Computed values

Formula; System; Functional; Remark; Lower limit of log10 of the uptake rate on Mo(110) over that on bare Al2O3 (550 °C); Upper limit of log10 of the uptake rate on Mo(110) over that on bare Al2O3 (550 °C)
bare Mo(110) versus bare amorphous Al2O3; initial uptake of MoCl5 with no inhibitor, precursor pressure at the surface 10 Pa; transition-state theory on rev-vdW-DF2//r2SCAN+rVV10 (no better than guessing on published processes); "this method missed its lab check on sticking probabilities; first steps on ideal surfaces, not a film's selectivity; one patch of a glass that a learned potential made; the limits are for a further step that takes 1 s or no time; this approach missed its lab check on selectivity; uptake on Mo(110) may be too high; uptake on bare Al2O3 may be too high"; 0.0; 1.1